Ag<sub>4</sub>La<sub>3</sub>Sn<sub>4</sub> (1 2 1) (#71) by r²SCAN (remark: on (121), N next to La, H to La and Sn) → r2SCAN NH<sub>3</sub>* dissociation barrier 1.22 eV, DFT-r2SCAN reaction barrier for NH<sub>3</sub> dissociation starting from the free molecule and clean surface 0.21 eV, r2SCAN final-state (FS) energy of NH<sub>3</sub> split into neighbouring adsorbates -0.18 eV, r2SCAN transition-state energy for NH<sub>3</sub> dissociation 0.207 eV
protactinium dicarbide (#139) by r²SCAN → theoretical density 10.59 g/cm3, energy above the convex hull of competing phases 17 meV/atom, atomization energy per atom 7.54 eV per atom, density of states at the Fermi level 0.79 per eV per atom
BaNd<sub>2</sub>O<sub>5</sub>Zn (#140) by a learned potential, on slabs that it relaxed and DFT didn't → ⟨γ⟩_Wulff (MLIP-relaxed slabs, not DFT-relaxed) 1.25 J/m², percentage area of the dominant form in the equilibrium habit, from slabs optimised with a machine-learned interatomic potential and not DFT 25 %, flatness of the Wulff construction from slabs optimized with a machine-learned interatomic potential and not with DFT 1.03, Wulff shape elongation (MLIP-relaxed slabs, no DFT relaxation) 1, Wulff shape sphericity (MLIP-relaxed slabs, no DFT relaxation) 0.96
CrInMgSe<sub>4</sub> (#74) by r²SCAN → total magnetic moment per atom 0.0 μB per atom